DFT results

GaN in P6_3mc, Ga primary knock-on atom (PKA), WZ, 4 bonds to N, 192-atom cell, 0 K, knock-on ≈3° off [10-10], 59° from head-on with a bonded atom, impact parameter b = 0.6 Å to N 3.7 Å ahead by r2SCAN molecular dynamics (remark: not checked against measurements; from the kinematics of one head-on collision with a free atom) => minimum incident Xe ion energy to transfer the threshold displacement energy (any surviving defect) 54.2 eV, minimum incident electron energy to transfer the threshold displacement energy (any surviving defect) 851 keV